## O'3-NaNiO2 (C2/m), (100) surface, 10.0 Å film
DFT-PBEsol results
surface energy: 1.0 J/m2

## CuCr2Se4 (I41/amd), Al substituting for Cu, 1 in 4
DFT-PBE results
a-axis lattice constant: 7.406 Å
unit-cell edge length c: 10.46 Å
average distance from the dopant site to its 4 nearest neighbors: 2.426 Å
relative change in volume per atom: 1.847 %